Simulation summary

1. sapphire (aluminum oxide), Cu–La complex (Cu_i–La_Al), charge +3, spin 1, about C1 symmetry, nucleus: Cu with 6 O at 1.87 to 1.93 Å and 1 Al at 2.27 Å, part of the defect and with the most spin: DD-PBE0 on HSE06 geometries (remark: transition-metal guests' couplings missed their lab check; much of the isotropic part may be the PAW potential's error; the orbital term is left out, and may be large) copper-63 isotropic hyperfine parameter -320 MHz
2. low quartz (silicon dioxide), Cu–Hf complex (Cu_i–Hf_Si), charge +2, spin 1/2, about C1 symmetry, nucleus: Cu with 4 O at 1.89 to 2.24 Å, part of the defect and with the most spin: r²SCAN on HSE06 geometries (remark: transition-metal guests' couplings missed their lab check; much of the isotropic part may be the PAW potential's error; the orbital term is left out, and may be large) copper-63 isotropic hyperfine parameter 36.0 MHz